PW6B95-D3(BJ)//ωB97X-D3(BJ) run on the product complex of the gas-phase ligand exchange RuHF4 + BH3 → RuH2F3 + BH2F, quartet (remark: not checked against measurements) finished: H − H(separated reactants) at 298 K = -76.7 kJ mol⁻¹
ωB97M-V//ωB97X-D3(BJ) run on the reactant complex of the gas-phase protolysis TaF5 + CH3SH → Ta(CH3S)F4 + HF, singlet (remark: not checked against measurements) finished: H − H(separated reactants) at 298 K = -79.1 kJ mol⁻¹
r2SCAN-D4//ωB97X-D3(BJ) run on pre-reactive complex in the gas-phase insertion reaction of SiH2I2 with GeH2 to give GeH3SiHI2, in the singlet electronic state (remark: not checked against measurements) finished: H − H(separated reactants) at 298 K = -57.6 kJ mol⁻¹
r2SCAN-D4//ωB97X-D3(BJ) run on reactant adduct in the vapor-phase ligand-exchange step Ti(CH3)Cl3 + AlI3 → TiCl3I + Al(CH3)I2, in the singlet electronic state (remark: not checked against measurements) finished: H − H(separated reactants) at 298 K = -49.5 kJ mol⁻¹
PBE0-D3(BJ)//ωB97X-D3(BJ) run on post-reactive complex in the gas-phase reaction of Pt(NH2)3F3 with NH3 to give Pt(NH2)4F2 and HF, in the singlet electronic state (remark: not checked against measurements; spin-contaminated) finished: H − H(separated reactants) at 298 K = -67.2 kJ mol⁻¹
ωB97M-V//ωB97X-D3(BJ) run on pre-reaction complex of the gas-phase protolysis IrCl3 + (CH3)2NNH2 → Ir(CH3N(CH3)NH)Cl2 + HCl, 2S+1 = 3 (remark: not checked against measurements; strong spin-orbit coupling is left out) finished: H − H(separated reactants) at 298 K = -184.2 kJ mol⁻¹
ωB97M-V//ωB97X-D3(BJ) run on product complex of the gas-phase ligand exchange Mo((CH3)3CN)2Cl2 + Al(CH3)3 → Mo((CH3)3CN)2(CH3)Cl + Al(CH3)2Cl, in the singlet electronic state (remark: not checked against measurements) finished: H − H(separated reactants) at 298 K = -153.0 kJ mol⁻¹
PBE0-D3(BJ)//ωB97X-D3(BJ) run on an intermediate of the gas-phase ligand exchange Sc(Me-amd)Cp2 + AlCl3 → Sc(Me-amd)CpCl + AlCpCl2, singlet, with both the old and the new bonds; Me-amd: N,N'-dimethylacetamidinate (remark: not checked against measurements) finished: H − H(separated reactants) at 298 K = -96.7 kJ mol⁻¹
PW6B95-D3(BJ)//ωB97X-D3(BJ) run on an intermediate of the gas-phase ligand exchange Co(Me-amd)2 + AlCl3 → Co(Me-amd)Cl + Al(Me-amd)Cl2, quartet, with both the old and the new bonds; Me-amd: N,N'-dimethylacetamidinate (remark: not checked against measurements) finished: H − H(separated reactants) at 298 K = -230.5 kJ mol⁻¹
PW6B95-D3(BJ)//ωB97X-D3(BJ) run on reactant complex (RC) of the protolysis Sn(CH3O)3Cl(g) + CH3OH(g) → Sn(CH3O)4(g) + HCl(g), in the singlet electronic state (remark: not checked against measurements) finished: H − H(separated reactants) at 298 K = -44.8 kJ mol⁻¹
ωB97M-V//ωB97X-D3(BJ) run on reactant adduct in the vapor-phase ligand-exchange step HfCl4 + In(CH3)3 → Hf(CH3)Cl3 + In(CH3)2Cl, in the singlet electronic state (remark: not checked against measurements) finished: H − H(separated reactants) at 298 K = -33.9 kJ mol⁻¹
ωB97M-V//ωB97X-D3(BJ) run on post-reactive complex in the gas-phase reaction of ZrF3I with HI to give ZrF2I2 and HF, in the singlet electronic state (remark: not checked against measurements) finished: H − H(separated reactants) at 298 K = 8.8 kJ mol⁻¹
PW6B95-D3(BJ)//ωB97X-D3(BJ) run on the reactant complex of the gas-phase ligand exchange MoH2Cl2 + AlH3 → MoH3Cl + AlH2Cl, triplet (remark: not checked against measurements) finished: H − H(separated reactants) at 298 K = -140.4 kJ mol⁻¹
PBE0-D3(BJ)//ωB97X-D3(BJ) run on product complex of the gas-phase ligand exchange Ga(CH3)3 + Al(N(CH3)2)3 → Ga(N(CH3)2)(CH3)2 + Al(N(CH3)2)2(CH3), in the singlet electronic state (remark: not checked against measurements) finished: H − H(separated reactants) at 298 K = -194.0 kJ mol⁻¹
PBE0-D3(BJ)//ωB97X-D3(BJ) run on the product complex of the gas-phase ligand exchange SiBr3CH3 + Al(CH3)3 → SiBr2(CH3)2 + Al(CH3)2Br, singlet (remark: not checked against measurements) finished: H − H(separated reactants) at 298 K = -141.8 kJ mol⁻¹
PBE0-D3(BJ)//ωB97X-D3(BJ) run on reactant adduct in the vapor-phase ligand-exchange step YCl3 + Zn(C2H5)2 → Y(C2H5)Cl2 + Zn(C2H5)Cl, in the singlet electronic state (remark: not checked against measurements) finished: H − H(separated reactants) at 298 K = -109.4 kJ mol⁻¹
PW6B95-D3(BJ)//ωB97X-D3(BJ) run on reactant adduct in the vapor-phase ligand-exchange step Ta(CH3)2Cl3 + Al(CH3)3 → Ta(CH3)3Cl2 + Al(CH3)2Cl, in the singlet electronic state (remark: not checked against measurements) finished: H − H(separated reactants) at 298 K = -32.5 kJ mol⁻¹
PW6B95-D3(BJ)//ωB97X-D3(BJ) run on the reactant complex of the gas-phase oxidative addition Ru(C2H5)Cp(CO) + PH3 → RuH(C2H5)(PH2)Cp(CO), singlet (remark: not checked against measurements) finished: H − H(separated reactants) at 298 K = -103.1 kJ mol⁻¹
PBE0-D3(BJ)//ωB97X-D3(BJ) run on the reactant complex of the gas-phase protolysis Al(CH3)2Cl + CH3SH → Al(CH3S)(CH3)Cl + CH4, singlet (remark: not checked against measurements) finished: H − H(separated reactants) at 298 K = -74.7 kJ mol⁻¹
r2SCAN-D4//ωB97X-D3(BJ) run on reactant complex (RC) of the protolysis Nb(CH3)3Cl2(g) + HCOOH(g) → Nb(HCOO)(CH3)3Cl(g) + HCl(g), in the singlet electronic state (remark: not checked against measurements) finished: H − H(separated reactants) at 298 K = -33.0 kJ mol⁻¹
PBE0-D3(BJ)//ωB97X-D3(BJ) run on the reactant complex of the gas-phase ligand exchange BCl(CH3)2 + Al(CH3)3 → B(CH3)3 + Al(CH3)2Cl, singlet (remark: not checked against measurements) finished: H − H(separated reactants) at 298 K = -29.2 kJ mol⁻¹
r2SCAN-D4//ωB97X-D3(BJ) run on reactant complex of the gas-phase ligand exchange Ga(CH3)3 + Si(CH3)3(N(CH3)2) → Ga(N(CH3)2)(CH3)2 + Si(CH3)4, in the singlet electronic state (remark: not checked against measurements) finished: H − H(separated reactants) at 298 K = -73.6 kJ mol⁻¹
PBE0-D3(BJ)//ωB97X-D3(BJ) run on reactant complex of the gas-phase oxidative addition Rh(C2H4)Cp + H2S → RhH(C2H4)Cp(SH), in the singlet electronic state (remark: not checked against measurements) finished: H − H(separated reactants) at 298 K = -114.1 kJ mol⁻¹
PBE0-D3(BJ)//ωB97X-D3(BJ) run on reactant adduct in the vapor-phase ligand-exchange step MoI4 + SiH2Cl2 → MoHI3 + SiHCl2I, 2S+1 = 3 (remark: not checked against measurements) finished: H − H(separated reactants) at 298 K = -12.5 kJ mol⁻¹
PW6B95-D3(BJ)//ωB97X-D3(BJ) run on entrance-channel complex of the gas-phase MoI4 + SiCl3 → MoI3 + SiCl3I abstraction, on the quartet potential energy surface (remark: not checked against measurements) finished: H − H(separated reactants) at 298 K = -76.3 kJ mol⁻¹
PW6B95-D3(BJ)//ωB97X-D3(BJ) run on reactant complex of the gas-phase abstraction Ti(N(CH3)2)2Cl2 + H → Ti(N(CH3)2)2Cl + HCl, doublet state (remark: not checked against measurements) finished: H − H(separated reactants) at 298 K = -27.5 kJ mol⁻¹
ωB97M-V//ωB97X-D3(BJ) run on pre-reaction complex of the gas-phase protonolysis WO2Cl2 + CH3C(O)OH → WO2(CH3C(O)O)Cl + HCl, in the singlet electronic state (remark: not checked against measurements) finished: H − H(separated reactants) at 298 K = -66.9 kJ mol⁻¹
PW6B95-D3(BJ)//ωB97X-D3(BJ) run on intermediate of the gas-phase ligand exchange Rh(EtCp)(cod) + AlH3 → RhH(cod) + AlH2(EtCp), singlet, with both the old and the new bonds; cod: 1,5-cyclooctadiene (remark: not checked against measurements) finished: H − H(separated reactants) at 298 K = -61.6 kJ mol⁻¹
PW6B95-D3(BJ)//ωB97X-D3(BJ) run on reactant complex of the gas-phase abstraction Sn(N(CH3)2)4 + CH3 → Sn(CH3NCH2)(N(CH3)2)3 + CH4, doublet state (remark: not checked against measurements) finished: H − H(separated reactants) at 298 K = -5.1 kJ mol⁻¹
PW6B95-D3(BJ)//ωB97X-D3(BJ) run on pre-reaction complex of the gas-phase protolysis InF3 + HN(CH3)2 → In(N(CH3)2)F2 + HF, in the singlet electronic state (remark: not checked against measurements) finished: H − H(separated reactants) at 298 K = -152.9 kJ mol⁻¹
r2SCAN-D4//ωB97X-D3(BJ) run on reactant complex of the gas-phase ligand exchange ScCp2Cl + AlCl3 → ScCpCl2 + AlCpCl2, in the singlet electronic state (remark: not checked against measurements) finished: H − H(separated reactants) at 298 K = -172.9 kJ mol⁻¹
r2SCAN-D4//ωB97X-D3(BJ) run on reactant complex of the gas-phase protolysis Pt(MeCp)(CH3)F2 + HF → Pt(MeCp)F3 + CH4, in the singlet electronic state (remark: not checked against measurements) finished: H − H(separated reactants) at 298 K = -68.5 kJ mol⁻¹